First-principles data

HISS gives a rhenium-for-aluminum substitution in corundum (aluminum(III) oxide) (net spin 1 μB at charge +3 and 2 μB at charge +2) (remark: such values missed their lab check) a relaxation energy in charge state +3, from the equilibrium geometry of charge state +2 of 1.23 eV, a mean number of phonons emitted (Huang–Rhys factor) on relaxing in charge state +3 from the charge +2 geometry of 15, an effective phonon energy ħΩ in charge state +3, along the +3/+2 configuration coordinate of 74 meV, a relaxation energy in charge state +2, from the equilibrium geometry of charge state +3 of 1.26 eV, a mean number of phonons emitted (Huang–Rhys factor) on relaxing in charge state +2 from the charge +3 geometry of 15 and an effective phonon energy ħΩ in charge state +2, along the +3/+2 configuration coordinate of 73 meV.

DFT (r2SCAN) gives the vacancy-carbon pair (V_O–C_Si) in low quartz (silicon(IV) oxide) (net spin 1 μB at charge -1 and 0 μB at charge -2) (remark: it has rearranged away from the named sites; one charge would lose its carrier to a band; such values missed their lab check) a relaxation energy in charge state -1, from the equilibrium geometry of charge state -2 of 1.38 eV, a mean number of phonons emitted (Huang–Rhys factor) on relaxing in charge state -1 from the charge -2 geometry of 46, an effective phonon energy ħΩ in charge state -1, along the -1/-2 configuration coordinate of 24 meV, a relaxation energy in charge state -2, from the equilibrium geometry of charge state -1 of 1.20 eV, a mean number of phonons emitted (Huang–Rhys factor) on relaxing in charge state -2 from the charge -1 geometry of 36 and an effective phonon energy ħΩ in charge state -2, along the -1/-2 configuration coordinate of 26 meV.

hybrid DFT (HSE06) predicts that Si on Hf's site next to a vacancy of O in monoclinic HfO2 (P21/c) (on the O site with 3 Hf neighbours at a mean 2.08 Å, net spin 0 μB at charge -2 and 1 μB at charge -3, in a metastable form at charge -3) (remark: it has rearranged away from the named sites; one charge is never the lowest (negative U); from an extrapolated curve; such values missed their lab check) has a relaxation energy in charge state -3, from the equilibrium geometry of charge state -2 of 0.90 eV and a mean number of phonons emitted (Huang–Rhys factor) on relaxing in charge state -3 from the charge -2 geometry of 35.